According to DFT-r2SCAN, InGaAl3N5 [R3m, No. 160] has a softest optical mode frequency at q = 0 (negative if unstable) of 74.87 cm-1, an average lattice thermal conductivity at room temperature of 81.52 W/(m K), a lattice thermal conductivity perpendicular to the c axis at room temperature of 108.6 W/(m K) and an average lattice thermal conductivity of the isotopically pure crystal at room temperature of 85.51 W/(m K).

At the MACE-MPA-0 (machine-learned potential) level, Pb2Ge3C [Cm, No. 8] (pressure: 6 GPa) (remark: without LO-TO splitting) shows a top zone-centre optical mode of 582 cm-1.

According to DFT-HSE06, alpha-Al4SiC4 (uniaxially strained by +3% along [1-100]) has an average lateral strain of -0.576 %.

At the DFT-HSE06 level, In4GaAsSb4 [R3m] (at 1.5 GPa) shows a calculated energy gap of 0.00 eV.

At the rVV10 level, Na2CdSTe [P3m1, No. 156] (shear strain of +3.38% between the [1-100] and [0001] directions) shows a strain energy per atom of 1.342 meV per atom and a tangential stress of 0.478 GPa.

According to DFT-r2SCAN, Ca4Au2BiP [P2/m, No. 10] has a D_calc of 6.648 g/cm3, a ⟨dNN⟩ of 3.151 Å, a unit cell dimension a of 5.182 Å, a lattice constant b of 5.183 Å, a c of 7.386 Å and a lattice parameter β (conventional cell) of 90.02 degrees.

According to SevenNet-l3i5 (machine-learned potential), VTi3C2Si2 [Pmm2] (remark: without LO-TO splitting) has a top zone-centre optical mode of 750 cm-1.

According to DFT-r2SCAN, CsSr2O6I [R3, No. 146] has a low-frequency dielectric constant of 9.5.

According to DFT-r2SCAN, Ca2MgPd2 [Immm] (+1.6% biaxial strain in the (001) plane) has a softest optical mode frequency at q = 0 (negative if unstable) of 96.18 cm-1.

According to DFT-HSE06, In3SeS [P2/m] has a DOS within ~0.4 eV of EF of 0.159 states/eV per atom and an energy of mixing ΔE_mix (reference states: In3Se2 and In3S2, both in space group R-3m) of 5.025 meV per atom.

According to DFT (LDA), PtS [P42/m, No. 84] (biaxially strained by +1.5% in the (001) plane) (remark: doubtful: the gap is so narrow that the bands may be crossed or inverted) has a calculated min. direct gap of 0.129 eV. As measured, unstrained PtS (P42/mmc) has an optical gap of 0.8 eV (300 K, direct).

According to DFT-r2SCAN, Mg2CdP2 [P3m1, No. 156] has a directionally averaged hole effective mass (harmonic mean) of 0.336 m0.